{"compound": "CdHg2Mg2Te6Zn", "space_group": "Pmn21, orthorhombic", "system": "m/n superlattice, m = 2, n = 2", "method": "r2SCAN meta-GGA", "ΔHf [eV/atom]": -0.59}
{"compound": "S2SeTeZr2", "space_group": "P3m1, trigonal", "method": "optB88-vdW", "remark": "doubtful: it includes the strain energy of another functional's geometry", "ΔHf [eV/atom]": -1.45}
{"compound": "GeS4Zn2", "space_group": "I-42m, tetragonal", "method": "PET-MAD-S 1.6+D3(BJ) (machine-learned potential)", "ΔHf [eV/atom]": -0.81}
{"compound": "Al2AsSb", "space_group": "R3m", "method": "PET-OMAD-S (machine-learned potential)", "ΔHf [eV/atom]": -0.24}
{"compound": "manganese monoarsenide", "space_group": "P63/mmc, hexagonal", "method": "MACE-MPA-0 (machine-learned potential)", "ΔHf [eV/atom]": -0.28, "experiment": "formation enthalpy = -14 kcal/mol (298 K)"}
{"compound": "C2GePb4Si", "space_group": "Pm, monoclinic", "system": "m/n superlattice, m = 2, n = 2", "method": "PET-MAD-S 1.6 (machine-learned potential)", "ΔHf [eV/atom]": 1.02}
{"compound": "CoMnNi3Pt3", "space_group": "Pmm2, orthorhombic", "system": "m/n superlattice, m = 1, n = 1", "method": "r2SCAN meta-GGA", "remark": "doubtful: it includes the strain energy of another functional's geometry", "ΔHf [eV/atom]": -0.26}
{"compound": "C4Si2TaW", "space_group": "I-4, tetragonal", "system": "m/n superlattice, m = 1, n = 1", "method": "DFT (PBE)", "remark": "doubtful: it includes the strain energy of another functional's geometry", "ΔHf [eV/atom]": 0.30}
{"compound": "FeGe2MnNi2", "space_group": "P-3m1, trigonal", "system": "m/n superlattice, m = 1, n = 1", "method": "PET-OMat-S (machine-learned potential)", "ΔHf [eV/atom]": -0.20}
{"compound": "CsRbSn2Br6", "space_group": "P4/mmm", "system": "2 + 2 superlattice", "method": "DFT-LDA", "ΔHf [eV/atom]": -1.44}
{"compound": "GePd2Si", "space_group": "P21/c, monoclinic", "system": "m/n superlattice, m = 2, n = 2", "method": "optB88-vdW", "remark": "doubtful: it includes the strain energy of another functional's geometry", "ΔHf [eV/atom]": -0.44}
{"compound": "BrClCuLi", "space_group": "Pm, monoclinic", "system": "m/n superlattice, m = 2, n = 2", "method": "DFT-LDA", "ΔHf [eV/atom]": -1.21}
{"compound": "GeSiTaY", "space_group": "Pc, monoclinic", "system": "m/n superlattice, m = 2, n = 2", "method": "r2SCAN+rVV10", "remark": "doubtful: it includes the strain energy of another functional's geometry", "ΔHf [eV/atom]": -0.51}
{"compound": "GeLaPt", "space_group": "I41md, tetragonal", "method": "r2SCAN+rVV10", "remark": "doubtful: it includes the strain energy of another functional's geometry", "ΔHf [eV/atom]": -1.21}
{"compound": "As2BrCa2IMg2", "space_group": "Pmm2, orthorhombic", "system": "m/n superlattice, m = 2, n = 2", "method": "DFT (PBEsol)", "ΔHf [eV/atom]": -0.97}
{"compound": "rhombohedral perovskite lanthanum aluminum oxide", "method": "BLYP", "ΔHf [eV/atom]": -3.49, "experiment": "formation enthalpy = -1801.6 kJ/mol (perovskite, 298 K)"}
{"compound": "MoN2Ti", "space_group": "P-6m2, hexagonal", "method": "DFT (PBEsol)", "ΔHf [eV/atom]": -1.24}
{"compound": "S2SeTeZn4", "space_group": "P-4m2, tetragonal", "system": "m/n superlattice, m = 3, n = 3", "method": "DFT (PBE)", "remark": "doubtful: it includes the strain energy of another functional's geometry", "ΔHf [eV/atom]": -0.69}
{"compound": "HfN4NbTaTi", "space_group": "P2, monoclinic", "system": "m/n superlattice, m = 2, n = 2", "method": "r2SCAN meta-GGA", "ΔHf [eV/atom]": -1.56}
{"compound": "lithium tetraselenophosphate", "space_group": "I-42m, tetragonal", "method": "PET-OMAD-S (machine-learned potential)", "ΔHf [eV/atom]": -0.75}
{"compound": "AgCu2Ni", "space_group": "I4/mmm, tetragonal", "method": "DFT (PBEsol)", "ΔHf [eV/atom]": 0.13}
{"compound": "HfSnH4", "space_group": "R-3m", "method": "DFT-LDA", "remark": "doubtful: it includes the strain energy of another functional's geometry", "ΔHf [eV/atom]": -0.16}
{"compound": "MoTaS4", "space_group": "P-6m2", "method": "rev-vdW-DF2", "remark": "doubtful: it includes the strain energy of another functional's geometry", "ΔHf [eV/atom]": -1.15}
{"compound": "S2SeSnTeZr", "space_group": "P3m1, trigonal", "system": "m/n superlattice, m = 2, n = 2", "method": "DFT-LDA", "ΔHf [eV/atom]": -0.88}
{"compound": "Co2Ge3Ni2Si", "space_group": "P1, triclinic", "system": "m/n superlattice, m = 2, n = 2", "method": "DFT (PBE)", "ΔHf [eV/atom]": -0.33}
{"compound": "Zr2HfTaGe4", "space_group": "Pmmm", "system": "1 + 1 superlattice", "method": "PW91", "remark": "doubtful: it includes the strain energy of another functional's geometry", "ΔHf [eV/atom]": -0.42}
{"compound": "CuCoNiGe2", "space_group": "Pm", "system": "2 + 2 superlattice", "method": "DFT-LDA", "remark": "doubtful: it includes the strain energy of another functional's geometry", "ΔHf [eV/atom]": -0.23}
{"compound": "As3Ga4Sb", "space_group": "P3m1, trigonal", "method": "PET-MAD-S 1.6 (machine-learned potential)", "ΔHf [eV/atom]": -0.36}
{"compound": "As2Ga3Sb", "space_group": "P3m1, trigonal", "method": "PET-OMAD-S (machine-learned potential)", "ΔHf [eV/atom]": -0.22}
{"compound": "SnPbGeSi", "space_group": "Pmm2", "system": "3 + 3 superlattice", "method": "SevenNet-0 (machine-learned potential)", "ΔHf [eV/atom]": 0.28}
{"compound": "tin monocarbide", "space_group": "P63mc, hexagonal", "method": "DFT (PBE)", "ΔHf [eV/atom]": 0.75}
{"compound": "CoFe2Ni2", "space_group": "P4/m, tetragonal", "system": "m/n superlattice, m = 1, n = 1", "method": "SevenNet-l3i5 (machine-learned potential)", "ΔHf [eV/atom]": -0.09}